Crystal	System	Method	Remark	Quadrupole coupling C_Q of ¹⁷O [MHz]
amorphous indium-gallium oxide (3:1 In:Ga)	O atom (bonded to 2 In and 1 Ga at 1.85 to 2.25 Å), defect-free, melt-quenched sample 3	LAK on r2SCAN geometries	such values missed their lab check; a learned potential made the glass; the sign means little, as η is near 1	-3.08